formula, space group, functional, band gap pressure coefficient [meV/GPa], calculated band gap volume deformation potential [eV], calculated rate of change of the minimum vertical gap with the natural logarithm of volume [eV], bulk modulus under hydrostatic loading [GPa]
SrAgScS₃, "P2₁/m, No. 11", r²SCAN, -24.1, 1.35, 0.83, 56.1
BaCaBiSbO₆, "P222, No. 16", r²SCAN, 7.6, -0.98, -1.99, 130